Simulation summary

[r²SCAN] InGaZnO4 (P2/m), interstitial N, with its cations ordered, net spin 0 μB at charge +5 and 1 μB at charge +4 (remark: one charge is never the lowest (negative U); an unsure charge correction; one charge would lose its carrier to a band; this method missed its lab check): (4+/5+) CTL above the VBM = -0.69 eV, (4+/5+) CTL below the CBM = 2.48 eV
[RPBE] near-interfacial V_O in model 2 of an amorphous SiO₂/InGaZnO₄ bilayer, both layers amorphous, 1.8 Å into the amorphous SiO2 from interface 1, total charge 0, reaction: Si-Si + HF → Si-F + H-Si (remark: one path at one site in one model; may include a change elsewhere in the stack; not checked against measurements): transition-state energy relative to the isolated neutral site and gas-phase HF = 1.37 eV, final-state energy on the reaction path, measured from the unreacted neutral site and isolated HF = -1.64 eV
[ωB97M-V/C-PCM//B3LYP-D4 with no outer waters] reaction of [Ag(H₂O)₅]⁺ with C₃H₃N₂⁻ in water yielding dissolved [Ag(C₃H₄N₂)(OH)] plus 4 H₂O, ligand, in any protonation state: pyrazole (remark: the same calculation in ωB97M-V/SMD missed its lab check; a structure keeps a stray imaginary mode): base-10 logarithm of the binding constant K at 25 °C = 12.0
[r²SCAN] wurtzite gallium nitride (#186), nitrogen vacancy defect adjacent to a hydrogen interstitial defect, charge state 0 (remark: the vacancy's electrons may be shared out unevenly): net atomic charge from Bader analysis for one Ga atom 3.2 Å from the center of the defect = 1.62 e, mean Bader charge per atom for 2 N atoms lying 3.3 Å from the defect center = -1.60 e, mean Bader charge per atom for 2 N atoms lying 3.7 Å from the defect center = -1.61 e, net atomic charge from Bader analysis for one N atom 3.9 Å from the center of the defect = -1.61 e, net atomic charge from Bader analysis for one Ga atom 5.5 Å from the center of the defect = 1.62 e
[r2SCAN+rVV10] Si0.5Ge0.5(100)-(2×1), with one F on each dimer atom, etch step (*Si)2GeF2 + F(g) → (*Si)GeF3 + *Si• (F• breaking the Ge-Si back bond, from the Ge side; once the site has reacted with 1 F2), at a site where one Ge atom starts bonded to F at 1.72, F at 1.77, Si at 2.39, Si at 2.40 Å, 1.22 nm² cell (remark: this method missed its lab check on barriers; a barrierless path may exist; a lower path may exist; one random arrangement of the alloy; semilocal DFT tends to lower or remove radicals' barriers; the etchant has already bound at the start; the path was followed in a higher electronic state; the saddle covers only part of the step; the saddle may be that of another motion): Ea,rev = 0.68 eV
[transition-state theory on PBEsol with r2SCAN+rVV10's prefactor] a single Cu adatom at a B step (with a triangular microfacet), with Zn in every second site of its edge, of Cu(111) (remark: the same calculation in r2SCAN+rVV10 missed its lab check on barriers; the added element's arrangement is assumed): rate constant k(25 °C) per path for descent of the step by hopping = 150 s⁻¹, rate constant k(100 °C) per path for descent of the step by hopping = 16000 s⁻¹, rate constant k(250 °C) per path for descent of the step by hopping = 3.5e+06 s⁻¹, rate constant k(400 °C) per path for descent of the step by hopping = 6.9e+07 s⁻¹
[r²SCAN] scandium-doped wurtzite AlN (41.7% of cation sites), uniform switching path through layered-hexagonal, (0001) film, ε_biax = 0%, one quasirandom Al₂₈Sc₂₀N₄₈ cell (remark: the same calculation in r2SCAN+rVV10 missed its lab check; real films switch at far lower fields): ideal coercive field from the steepest point of the switching energy profile, forward = 18.8 MV/cm, ideal coercive field from the steepest point of the switching energy profile, backward = 19.0 MV/cm
[ωB97M-V//ωB97X-D3(BJ)] gaseous Nb(O)Me, name: methyloxoniobium (remark: not checked against measurements): vertical ionization energy = 7.31 eV, adiabatic ionization energy = 7.23 eV
[CCSD(T)//ωB97X-D3(BJ)] the gas-phase dissociative electron attachment e⁻ + AlCl(PH3) → Al(PH3)⁻ + Cl (remark: not checked against measurements): reaction threshold energy from thermochemistry at 0 K = 4.52 eV
[PBE0-D3(BJ)//ωB97X-D3(BJ)] gaseous AlH2(iBu), name: dihydrido(isobutyl)aluminium (remark: not checked against measurements): EA_adiab = 0.34 eV, anion vertical detachment energy = 0.98 eV
[PBE0-D3(BJ)/SMD//B3LYP-D4 with no outer waters and a literature proton hydration energy] solution-phase ionization [Si(C₆H₄O₂)₂(OH)]⁻ + H₂O ⇄ [Si(C₆H₄O₂)₂(OH)₂]²⁻ + H⁺ (solvent: water), ligand, in any protonation state: catecholate (remark: the same calculation in ωB97M-V/SMD missed its lab check; the method's mean absolute error on like measurements is 4.1 log units): negative base-10 logarithm of the acid dissociation constant at 25 °C = 16.8
[r²SCAN] O-doped wurtzite Al₀.₆₇Sc₀.₃₃N with O on 6.25% of anion sites and charge-compensating vacancies on 2.08% of cation sites, fully relaxed, single Al₃₁Sc₁₆N₄₅O₃ SQS: ε11^S (static, ⊥ c) = 9.27, static dielectric constant parallel to c at constant strain, ε∥^S = 12.64
[r²SCAN] wurtzite-type AlN with zinc substituted on 8.33% and titanium on 8.33% of the cation sites, (0001) film, -3% biaxial strain, one Al₄₀Zn₄Ti₄N₄₈ SQS (remark: not checked against measurements): a-axis lattice parameter = 3.047 angstrom, c = 5.093 angstrom
[r²SCAN] non-crystalline In–Ga–Zn oxide with [In]:[Ga]:[Zn] = 2:1:1, Ga atom (bonded to 4 O; to 5 O without the defect; 2.36 Å from the defect) at an O vacancy holding one H (charge +1; as H on metal; the missing O was bonded to 2 Ga and 1 Zn; nearest metals Ga at 1.9 Å, Zn at 1.9 Å, Ga at 2.4 Å, Ga at 2.4 Å and Ga at 3.4 Å) (remark: such values missed their lab check; a learned potential made the glass): nuclear quadrupole coupling constant C_Q of ⁷¹Ga = 23.6 MHz, quadrupolar asymmetry parameter ηQ = 0.37
[PW6B95-D3(BJ)//ωB97X-D3(BJ)] the gas-phase silylation RhCl(CO)2 + SiH4 → Rh(SiH3)(CO)2 + HCl (remark: not checked against measurements; the saddle lies below the separated products): singlet TS enthalpy relative to isolated reactants (T = 298 K) = 8.9 kJ mol⁻¹
[r2SCAN+rVV10] H-covered Ge(100)-(2×1) at 1 ML (one H per dimer atom), reaction Ge-H* + WF6 → Ge-WF5* + HF (ligand exchange on a hydrogen-ended surface), 1.28 nm² slab cell (remark: not checked against measurements): energy barrier measured from the adsorbed state = 1.59 eV, TS energy vs. separated reactants = 1.24 eV, reverse activation barrier measured from the adsorbed final state = 0.63 eV, overall energy barrier including desorption (largest rise from any state to a later one) = 1.59 eV
[harmonic transition-state theory on r2SCAN+rVV10//rev-vdW-DF2] SiHCl₃* → SiHCl₂* + Cl* on the Si-terminated TaSi₂(101̄2) surface (remark: the same calculation in rev-vdW-DF2 missed its lab check on barriers; a lower path, on which other bonds change too, may exist): log10(kf/s⁻¹) at 200 °C = 6.5, log10(kf/s⁻¹) at 300 °C = 7.4, log10(kf/s⁻¹) at 400 °C = 8.1, common logarithm of the rate constant of the back reaction in s⁻¹ per site, at 300 °C and unit coverages = -1.3, base-10 logarithm of the reactive sticking coefficient at 300 °C = -5.3
[GGA-PBEsol] rock-salt MgO with 4 Be for Mg in 16 formula units, one quasi-random cell, (001) film clamped to the lattice of TiN, space group P1 (remark: not checked against measurements): lowest non-acoustic phonon frequency at the gamma point (32-atom cell, LO-TO splitting omitted) = 164 cm⁻¹, highest long-wavelength optical phonon frequency (32-atom cell, no longitudinal-transverse splitting) = 944 cm⁻¹
[transition-state theory on r2SCAN+rVV10] bare Ru(0001), reaction Ru(EtCp)(NC4H4) → C11H12NRu* + H* (by C-H scission; Ru(EtCp)(NC4H4) = (ethylcyclopentadienyl)(pyrrolyl)ruthenium) at a full inhibitor layer of (dimethylamino)trimethylsilane (bound by SiMe3(NMe2) → SiC5H14N* + ½ H2; 1.9 per nm²), 1.57 nm² cell, gas at 10 Pa (remark: not checked against measurements; from a constrained structure, not a true saddle; the inhibitors move aside, over an unknown barrier; the top may be a constrained point on the way into the layer; with estimated vibrations): Arrhenius activation energy of the reaction from the adsorbed state at 250 °C = 0.79 eV, base-10 logarithm of the Arrhenius A factor for reaction from the adsorbed precursor state in s⁻¹ at 250 °C = 12.1, log k (base 10, k in s⁻¹) for the surface reaction from the adsorbed state at 250 °C = 4.4, log10 of the reverse rate constant in s⁻¹ at 250 °C = 1.4, log10 of the fraction of impinging molecules that react at 250 °C = -7.7
[LAK on r2SCAN geometries] non-crystalline In–Ga–Zn oxide with [In]:[Ga]:[Zn] = 5:1:6, O atom (neighbours Ga at 1.88 Å (which has 4 O), Zn at 1.95 Å (3 O), Zn at 2.10 Å (5 O), In at 2.14 Å (5 O); 2.62 Å from the defect) at an O vacancy (charge +1; the missing O was bonded to 1 In, 1 Ga and 2 Zn; nearest metals Zn at 1.8 Å, Zn at 1.8 Å, In at 2.6 Å, Ga at 2.9 Å and Zn at 3.5 Å) (remark: a learned potential made the glass; it may ionize in a larger cell; this form is never the stable one in HSE06): s-projected atomic spin population (PAW sphere) = 0.006 electrons, on-site p spin magnetisation within the PAW radius = 0.038 electrons
[HSE] Bi adsorbed on free-standing monolayer 1T-ZrS₂ (remark: a charge is only barely stable; such values missed their lab check): acceptor ionization energy (1-/0) = 2.03 eV, (1-/0) CTL below the CBM = 0.03 eV, charge-state transition energy E(0/-1) on the absolute vacuum scale = -5.08 eV
[r²SCAN] 180-degree domain wall lying in (010) in ferroelectric Pca21 ZrO₂, with the tetragonal pattern reversed and the polar layers shifted by half a cell, strained across the polar axis by +3% along a and 0% along b (remark: not checked against measurements; the cell's two walls may interact): domain wall energy = 284 mJ/m², Em of the whole wall for one step, with O retained in its cation tetrahedron = 541.5 mJ/m²
[DFT-LDA] anatase-phase TiO₂ with 2 Al substituted for Ti and 1 O atom removed in a cell of 8 formula units, lowest arrangement found, (001) film at -2% biaxial strain, space group P1, the ideal anatase cell's axes a ≤ b, single domain at 0 K and fixed strain (remark: the same calculation in r2SCAN+rVV10 missed its lab check; the anatase cell is partly reconstructed; functionals give different forms of the anatase cell): minimum principal static relative permittivity = 17.8, middle eigenvalue of the static dielectric tensor = 20.5, ε_static (largest eigenvalue) = 29.2
[r²SCAN] amorphous In-Ga-Zn oxide (In:Ga:Zn = 4:2:3), O atom (bonded to 1 In, 1 Ga and 1 Zn; 2.75 Å from the defect) at interstitial H (charge -1; as H on metal; nearest metals Zn at 1.6 Å, Zn at 2.0 Å, Ga at 2.5 Å, In at 3.2 Å and In at 3.2 Å) (remark: such values missed their lab check; a learned potential made the glass; usually not the lowest form at this charge): NQCC C_Q for ¹⁷O = -2.75 MHz, quadrupolar asymmetry parameter ηQ = 0.75
[LAK with a full core hole on r2SCAN geometries] non-crystalline In–Ga–Zn oxide with [In]:[Ga]:[Zn] = 4:1:1, O atom (of a hydroxyl; neighbours Zn at 2.05 Å (which has 4 O), In at 2.16 Å (6 O), In at 2.16 Å (6 O); H at 1.015 Å; 1.01 Å from the defect) at interstitial H (charge +1; as a hydroxyl; nearest metals Zn at 2.2 Å, Zn at 2.3 Å, In at 2.7 Å, In at 2.7 Å and In at 2.8 Å), 1 eV broadening, energies calibrated against the measured ZnO peak (remark: such values missed their lab check; a learned potential made the glass; includes a lasting rearrangement of the glass): rising-edge energy at 0.25 Mb in the O K-edge absorption spectrum = 533.41 eV, center of gravity of the O K-edge absorption from 528 to 548 eV = 539.81 eV, oxygen K-edge absorption peak energy (1st of 2 peaks) = 538.0 eV, O K-edge absorption peak energy (2nd of 2 peaks) = 540.3 eV
[harmonic transition-state theory on r2SCAN+rVV10//rev-vdW-DF2] fragmentation CH₂OH(a) → CH₂(a) + OH(a) on (101̄1)-oriented ε-TaN with nitrogen termination (remark: the same calculation in rev-vdW-DF2 missed its lab check on barriers): log10(kf/s⁻¹) at 200 °C = 8.9, log10(kf/s⁻¹) at 300 °C = 9.6, log10(kf/s⁻¹) at 400 °C = 10.2, common logarithm of the rate constant of the back reaction in s⁻¹ per site, at 300 °C and unit coverages = -11.1
[DD-RSH-CAM] GaAl7N8 (Cm), Cr on Ga's site, an ordered alloy: shortest Cr–N separation, defect charge -2 = 2.15 angstrom, displacement of Cr from the lattice site in charge state -2 = 0.08 angstrom
[LAK on r2SCAN geometries] amorphous In-Zn oxide (In:Zn = 1:5), Zn atom (bonded to 5 O; 2.63 Å from the defect) at interstitial H (charge -1; as H on metal; nearest metals Zn at 1.6 Å, Zn at 1.7 Å, Zn at 2.4 Å, Zn at 2.6 Å and Zn at 3.1 Å) (remark: such values missed their lab check; a learned potential made the glass; usually not the lowest form at this charge): QCC C_Q for Zn-67 = 26.2 MHz
[LAK] 1T-rhodium ditelluride, r2SCAN-optimized geometry (remark: without dispersion, so weakly bound layers or chains may lie too far apart): ⟨vF⟩ = 7.18 ×10⁵ m/s
[scalar-relativistic ωB97M-V] isolated neutral Na–Cl atom pair, ΔE = E_pair − ΣE_atom, lowest electronic state identified (remark: not checked against measurements): pair potential V(r) at r = 0.9 Å = 68.19 eV, pair potential V(r) at r = 1 Å = 46.16 eV, pair potential V(r) at r = 1.1 Å = 32.22 eV, pair potential V(r) at r = 1.2 Å = 22.58 eV, pair potential V(r) at r = 1.3 Å = 15.29 eV, pair potential V(r) at r = 1.4 Å = 9.581 eV
[GGA-PBEsol] tetragonal (P42/nmc) ZrO2 with Sc on 3.12% of the cation sites and Nb on 3.12% of the cation sites, stress-free, one quasi-random Zr30ScNbO64 cell (remark: not checked against measurements): shortest axis of the pseudocubic unit cell = 5.065 angstrom, median of the three pseudocubic lattice parameters = 5.066 angstrom, longest pseudocubic lattice constant = 5.176 angstrom
[r2SCAN on r2SCAN+rVV10 geometries] OH-terminated amorphous HfO₂ (6.7 OH nm⁻²), surface Hf atom (bonded to 6 O, and to N of the adsorbate; 3.3 Å below the adsorbate-free surface's top heavy atom) beside intact adsorbed NF3, at a coverage of 0.84/nm² (remark: one small patch, and a learned potential made the glass): initial-state Bader charge of Hf (no core hole) = 2.60 e, Bader atomic charge q(Hf) in the core-hole final state, hole charge counted = 2.74 e